The V_Mg–Al_Mg pair in MgO in No. 225 (charge 0, spin 1/2, about Cs symmetry, nucleus: Mg with 6 O at 2.00 to 2.22 Å, 2.22 Å from the atom with the most spin) was studied in DFT-HSE06 (remark: HSE06, which gave the structure, may spread the hole too far; its structure isn't quite that of the measured centre; the isotropic part lacks core polarization), where its isotropic ²⁵Mg hyperfine coupling a equals 5.48 MHz and its axial ²⁵Mg hyperfine coupling b (A∥ = a + 2b) equals -0.85 MHz.